HSE06 predicts that ordered Sn0.5Si0.5O2 (P2) has a calculated E_gap of 4.04 eV.
PBE predicts that ordered GeS0.25Se0.75 (Pm) (at 4 GPa) has a calculated direct gap E_g,dir of 0.765 eV.